Calculated properties

## monoclinic HfO2, La–H defect pair (La(Hf)–H(i)), net spin 0 μB at charge 0 and 1 μB at charge -1
HSE06 + one-dimensional multiphonon theory results
remark: one charge is never the lowest (negative U); from an extrapolated curve; such values missed their lab check badly, and real capture can be far faster
σn(T = 300 K) for direct multiphonon capture of an electron at a defect of charge 0: 6.2e-16 cm²
σn(T = 150 K) for direct multiphonon capture of an electron at a defect of charge 0: 9.8e-17 cm²
σn(T = 450 K) for direct multiphonon capture of an electron at a defect of charge 0: 1.6e-15 cm²
electron capture coefficient Cn at 300 K by direct multiphonon capture, initial charge state 0: 5.8e-09 cm³/s
thermal activation energy of σn near 300 K, electron capture at q = 0: 0.07 eV